{"compound": "saddle point for the gas-phase AlCl3 + SiHCl3 → Al(SiCl3)Cl2 + HCl silylation reaction", "system": "singlet reaction channel", "method": "ωB97X-D3(BJ)", "H-Cl distance (forming bond) [Å]": 1.47, "MBO(H···Cl) for the bond being formed": 0.53}